Compound  Symmetry  System  Functional  Result
Cd3 Hg1 Te4  I4̄2m, No. 121  Teᵢ defect  DFT-HSE06  charge-state transition level (+1/+2) referenced to the VBM 0.27 eV; charge-state transition level (+1/+2) under the CBM 0.88 eV; charge-state transition level (0/+1) referenced to the VBM 0.31 eV; charge-state transition level (0/+1) under the CBM 0.84 eV
(111̄) O4 Ta1 V1 surface  P2₁/c, No. 14  top layer O, then TaVO₂, from the bulk band edges  r2SCAN+U  E_vac − E_VBM 6.1 eV
YAlS3  Pnma  (100) surface, ending in 2 S over Y  DFT-r2SCAN  azimuthally averaged tensile surface stress 0.8 N/m
(101̄0) Al6 Co1 Si2 surface  P6̄2m, No. 189  top layer Al, then Si  DFT-r2SCAN  azimuthally averaged tensile surface stress 0.7 N/m